Calculated properties

NbPdGa (P6_3/mmc); mBEEF; density of states within about 0.2 eV of the Fermi level: 0.561 states/eV per atom
SrMgInAl2 (Imm2); PBEsol; density of states within about 0.2 eV of the Fermi level: 0.267 states/eV per atom; shear modulus (Hill average): 34.06 GPa; Young's modulus (Hill average): 82.75 GPa; Drude plasma energy (mean over directions): 4.140 eV; resistivity times mean free path, ρλ (mean over directions): 22.35 10⁻¹⁶ Ω m²; Poisson's ratio (Hill average): 0.215
ScNi5 (F-43m), +1.6% biaxial strain in (111), no Poisson relaxation; r²SCAN; density of states within about 0.2 eV of the Fermi level: 1.371 states/eV per atom; energy relative to the unstrained cell: 8.015 meV/atom; mean in-plane stress, positive in tension: 6.246 GPa
ZrHfNb2N4 (P3m1); OFR2; density of states within about 0.2 eV of the Fermi level: 0.290 states/eV per atom